HSE06 on r²SCAN+rVV10 geometries run on unsupported (-101) nanosheet comprising 3 cationic layers of m-HfO2 (P21/c), uncovered surfaces (remark: not checked against measurements; the film left that phase as it relaxed, and what it became depends on the search; the k-mesh can miss a band edge) finished: ionization energy averaged over both surfaces = 7.95 eV, depth of the conduction band minimum below the vacuum level, averaged over both faces = 2.32 eV, calculated bandgap energy (counting any surface states) = 5.6 eV
r²SCAN+rVV10 run on unsupported (001) nanosheet comprising 6 cationic layers of m-ZrO2 (P21/c), uncovered surfaces (remark: not checked against measurements; the k-mesh can miss a band edge) finished: ionization energy averaged over both surfaces = 7.32 eV, depth of the conduction band minimum below the vacuum level, averaged over both faces = 3.37 eV, calculated bandgap energy (counting any surface states) = 4.0 eV
HSE06 on r²SCAN+rVV10 geometries run on unsupported (001) nanosheet comprising 6 cationic layers of m-Hf0.5Zr0.5O2 (P21/c), alternate-plane Hf/Zr ordering, ε_biaxial = +1.5%, bare surfaces (remark: not checked against measurements; the k-mesh can miss a band edge) finished: IE (higher-E_vac face) = 7.89 eV, IE (lower-E_vac face) = 7.82 eV, electron affinity (EA) at the higher-vacuum-level face = 2.91 eV, electron affinity of the surface with the lower vacuum level = 2.84 eV, calculated bandgap energy (counting any surface states) = 5.0 eV